Q: What does RPBE give for a (11-20) film of InN (about 7 Å thick, with Sc for the outermost In)?
A: The calculated minimum vertical band gap is 1.398 eV.

Task: estimate the GGA-PBE result for GeNa2O4Zn (C2/m, monoclinic).
Answer: calculated width of the largest electronic gap close to EF 1.763 eV and calculated E_gap (HOMO-LUMO) 1.763 eV